Computed values

baddeleyite-type hafnium oxide, substitutional Ba impurity at the Hf site next to a substitutional Sn impurity at the Hf site, charge -1, spin 1/2, about C1 symmetry, nucleus: Ba with 8 O at 2.38 to 3.21 Å, part of the defect, 4.43 Å from the atom with the most spin; hybrid DFT (HSE06) (remark: the isotropic part lacks core polarization); principal ¹³⁷Ba hyperfine value (smallest in size): 54.9 MHz; principal ¹³⁷Ba hyperfine value (middle in size): 55.2 MHz; principal ¹³⁷Ba hyperfine value (largest in size): 127 MHz